| Crystal | Space group | Theory | Energy width ΔE of the hyperbolic window [eV] | Mean interband ε″ (800–2500 nm) |
|---|---|---|---|---|
| Ba2Pd3InSn4 | P-4m2 | r²SCAN | 0.00 | 31 |
| SrMg11Cu | C2/m | r²SCAN | 0.00 | 58 |
| hexagonal ScNi2Ge | P63/mmc, no. 194 | r²SCAN | 0.15 | 27 |
| monoclinic Y2RhZn2 | C2/c, no. 15 | r²SCAN | 0.00 | 41 |
| hexagonal Mg3Pt3Ga2 | P63/mcm, no. 193 | r²SCAN | 0.00 | 59 |
| tetragonal Ba2MgAg7 | P-4m2, no. 115 | r²SCAN | 0.00 | 33 |
| Pd2PtZn5 | I4/mmm | r²SCAN | 0.00 | 53 |
| orthorhombic BaRh5Sb2 | Immm, no. 71 | r²SCAN | 0.00 | 40 |
| tetragonal IrPd3Al4 | P4/mmm, no. 123 | r²SCAN | 0.00 | 20 |
| tetragonal Mg2Si | P4/nmm, no. 129 | r²SCAN | 0.12 | 2.4 |
| SrAu6Ga | R-3m | r²SCAN | 0.00 | 43 |
| tetragonal LaY2Ga | P4/mmm, no. 123 | r²SCAN | 0.00 | 31 |
| orthorhombic CuTi6N4 | Cmcm, no. 63 | r²SCAN | 0.00 | 40 |
| LaRhIrAl5 | Imm2 | r²SCAN | 0.00 | 34 |
| tetragonal CuAu5Bi4 | I4, no. 79 | r²SCAN | 0.00 | 73 |
| orthorhombic Y2Ir2ZnAl | Ibam, no. 72 | r²SCAN | 0.00 | 33 |